DFT results

| Formula | Symmetry | Functional | Result | lab value |
|---|---|---|---|---|
| rhombohedral LiNbMoO6 | R3 | r²SCAN | electronic permittivity 5.22; lowest optical vibration at Γ 128 cm⁻¹; highest vibration at Γ, with the longitudinal shift 959 cm⁻¹; mean frequency of the polar vibrations 176 cm⁻¹ | - |
| monoclinic Bi2Te3 | C2/m | r2SCAN+D4 | density 7.55 g/cm³; energy above competing phases 67 meV/atom | Bi2Te3 (R-3m): density = 7.5 g/cm³ (solid at its melting point) |
| tetragonal Na2LiTeF | P4/mmm | HSE06+D3 | net moment 0.0 μB/atom | - |
| orthorhombic BaTc4P2 | Cmmm | r²SCAN | volume 19 Å³/atom | - |
| LuRh3B2 | P6/mmm | r²SCAN | energy of formation -0.8 eV/atom | - |
| orthorhombic RbTaWO6 | Imma | the Bethe-Salpeter equation (on r2SCAN's bands) | binding energy of the lowest singlet exciton by the Bethe-Salpeter equation 0.777 eV; height of the first bright exciton above the lowest singlet 274 meV; separation of the lowest singlet from the first that isn't dark 198 meV; total oscillator strength of the first bright exciton 0.26 per nm³; best-polarised oscillator strength of the first bright exciton 0.8 per nm³; height of the lowest singlet exciton above the lowest triplet 135.0 meV | - |
| cubic TlB6 | Pm-3m | r²SCAN | volume 11 Å³/atom | - |
| rhombohedral Mg3GaN3 | R3m | HSE06 | calculated least direct gap 2.44 eV | - |